Q: What does DFT-r2SCAN give for intermetallic Dy5Co2Ru (I4/mcm)?
A: The elastic shear modulus is 21 GPa and the Young's modulus is 58 GPa.

Task: estimate the DFT-r2SCAN result for Ga2Ge2O7 (P2_1/c).
Answer: formation energy -1.9 eV/atom

Task: estimate the DFT-r2SCAN result for ZrHfSeS5 (Pm).
Answer: calculated E_gap 1.3 eV

Task: estimate the DFT-r2SCAN result for the (001) face of magnesium iridium silicide (MgIrSi) (Pnma).
Answer: surface energy per unit area 1.5 J/m2

Task: estimate the DFT-HSE06 result for PdZrF6 (R-3).
Answer: calculated direct band gap 4.37 eV

Q: What does DFT-r2SCAN give for the (112) face of titanium palladium silicide (TiPd5Si) (P4/mmm)?
A: The r²SCAN adsorption energy of H is -0.75 eV, the r²SCAN adsorption energy of O is -0.84 eV and the r2SCAN adsorption energy of H relative to that of O is 0.09 eV.

Q: What does DFT-r2SCAN give for bismuth gallium oxide (Bi5Ga2O12) (C2/m)?
A: The B0 is 129 GPa.

Task: estimate the DFT-r2SCAN result for copper ruthenium oxide (CuRuO4) (Pnc2).
Answer: mass density 6.34 g cm⁻³, energy relative to competing phases 35 meV atom⁻¹, atomisation energy per atom 4.44 eV/atom and DOS at the Fermi level 0.19 per eV per atom

Task: estimate the HSE06+D3 result for BiGeSe3 (P-31m).
Answer: formation energy -0.4 eV/atom

Task: estimate the r2SCAN+U+rVV10 result for CuMnVO4 (Cmcm).
Answer: formation energy -1.9 eV/atom

Q: What does DFT-PBEsol give for PtO (P42/mmc)?
A: The elastic shear modulus is 41 GPa and the Young's modulus is 115 GPa.

Task: estimate the r2SCAN+rVV10 result for half-Heusler MgLiSb.
Answer: elastic shear modulus 30 GPa and Young's modulus 72 GPa